First-principles data

We ran r2SCAN+rVV10 on MgGa2SiN4 (space group Pmn21) and found that its bulk modulus K is 196 GPa. Measurements on NiTe2 (P-3m1) find a formation enthalpy of -21 kcal/mol (298 K). When 1T-NiTe2 (space group P-3m1) is calculated with r²SCAN, the ΔEf is -0.23 eV/atom. When cadmium selenide (CdSe2) (space group Pbca, no. 61) is calculated with r2SCAN+rVV10, the bulk modulus K is 58 GPa. When RaSiN2 (space group Cmce) is calculated with r2SCAN+D4, the shear modulus is 42 GPa and the Young's modulus is 111 GPa. We ran r²SCAN on the (100) surface of CoTi7N8 (space group Fm-3m) and found that its surface energy per unit area is 1.33 J/m². We ran r2SCAN+rVV10 on hafnium tin sulfide (HfSnS4) (space group P2/m, no. 10) and found that its cell volume per atom is 22.9 Å^3/atom. We ran HSE06 on B2 Ni1 O6 Sn1 (space group R-3, no. 148) and found that its calculated electronic band gap is 5.20 eV. We ran r²SCAN on Cu as a dilute alloying solute in VFe7Co4 intermetallic (space group Immm, no. 71) and found that its ΔH_sol(Cu) is 0.61 eV, its ΔH_sol(Cu) at saturation is 0.61 eV, its lattice volume change per dissolved copper atom is 1.3 Å^3 and its ΔH_sol(saturation) − ΔH_sol(elemental reference) is 0.00 eV. When rubidium tungsten oxide (Rb4W4O13) (space group Cmcm, no. 63) is calculated with r²SCAN, the shear modulus is 55 GPa and the Young's modulus is 142 GPa. We ran r²SCAN on Ru3Ta4O14 (space group P42/mnm) (remark: the magnetic order is undecided) and found that its largest atom-resolved magnetic moment is 0.43 μB, its volume magnetization μ0M is 0.10 T, its magnitude of the spin polarization at the Fermi level is 100 % and its energy gain of the FM state over the most stable alternative spin configuration is 3.2 meV per magnetic atom. When Cs4PtSn9 intermetallic (space group P4/nmm, no. 129) is calculated with r2SCAN+rVV10, the density is 4.90 g/cc, the energy above the lowest-energy combination of other phases is 51 meV/atom and the cohesive energy Ec is 3.21 eV/atom. When lanthanum gallium nitride (La3GaN) (space group Cmcm, no. 63) is calculated with r²SCAN, the cell volume per atom is 25.9 Å^3/atom. When the (111) facet of TaHg2Ga intermetallic (space group P4/mmm, no. 123) is calculated with r²SCAN, the electron work function is 4.57 eV. When the (112) facet of La2Pt intermetallic (space group Pnma, no. 62) is calculated with r²SCAN, the surface energy per unit area is 0.86 J/m². We ran r2SCAN+rVV10 on RhPd3Bi8 intermetallic (space group R-3, no. 148) and found that its shear modulus is 21 GPa and its Young's modulus is 58 GPa. When the (110) facet of ordered Na0.5Li0.5Ba1.5Ca2.5B3N6 (space group Cm, no. 8) is calculated with r²SCAN (remark: may be polar), the surface energy per unit area is 1.05 J/m². When interstitial Cl in Sr2YNbO6 (space group P21/c) is calculated with the study of a defect (r2SCAN, against HSE06's band edges), the E_form (mid-gap Fermi level, growth conditions favoring the defect) is 4.24 eV and the formation energy of interstitial Cl at mid-gap, referenced to elemental Cl is 2.68 eV. When TiV2Tc2 intermetallic (space group R-3m, no. 166) is calculated with r²SCAN, the density is 8.17 g/cc, the energy above the lowest-energy combination of other phases is 53 meV/atom, the cohesive energy Ec is 5.74 eV/atom and the D(EF) is 0.54 per eV per atom. When the (0001) facet of Nb8 P4 Se8 Tl1 (space group P-6m2, no. 187) is calculated with r2SCAN+rVV10, the surface energy per unit area is 0.18 J/m². When As1 Cl1 Mg2 (space group R-3m, no. 166) is calculated with HSE06+D3, the ΔEf is -1.13 eV/atom. We ran r2SCAN+U on MgCo3Al8O16 (space group P-4m2) and found that its net spin moment is 0.00 μB/atom. We ran r²SCAN on Ag3 As2 O7 (space group P-42_1m, no. 113) and found that its density is 5.20 g/cc, its energy above the lowest-energy combination of other phases is 122 meV/atom and its cohesive energy Ec is 3.61 eV/atom. We ran r2SCAN+U on Fe2 Mg1 O14 Sr6 W1 (space group C2, no. 5) (remark: the magnetic order is undecided) and found that its largest atom-resolved magnetic moment is 3.70 μB, its volume magnetization μ0M is 0.30 T and its energy gain of the FM state over the most stable alternative spin configuration is 0.0 meV per magnetic atom. When LuSc2WRu4 intermetallic (space group R-3m, no. 166) is calculated with r²SCAN, the density is 10.84 g/cc, the energy above the lowest-energy combination of other phases is -3 meV/atom, the cohesive energy Ec is 6.19 eV/atom and the D(EF) is 0.28 per eV per atom. We ran r²SCAN on lithium aluminum titanium oxide (LiAlTi2O6) (space group R3, no. 146) and found that its cell volume per atom is 9.6 Å^3/atom. When manganese titanium nitride (MnTiN2) (space group P4/mmm, no. 123) is calculated with r²SCAN, the cell volume per atom is 9.4 Å^3/atom. When Lu3BiS6 (space group Ia-3) is calculated with r²SCAN, the cell volume per atom is 24.9 Å^3/atom. We ran HSE06 with spin-orbit coupling where it matters, at 300 K on cadmium aluminum telluride (CdAl2Te4) (space group Pmn2_1, no. 31) (carriers: holes) and found that its hole density-of-states effective mass (HSE06) is 0.52 m_e. When Mn(TeO4)(TeO3) (space group P-3) is calculated with r2SCAN+U+rVV10, the net spin moment is 0.00 μB/atom. We ran r2SCAN+rVV10 on Gd20 O37 (space group C2/m, no. 12) and found that its net spin moment is 0.00 μB/atom. We ran r²SCAN on the (103) surface of LaCu4P3 (space group P4/nmm) and found that its surface energy per unit area is 0.90 J/m². When Cl8 Li1 O4 Sc1 U2 (space group C2, no. 5) is calculated with r2SCAN+rVV10, the cell volume per atom is 23.2 Å^3/atom.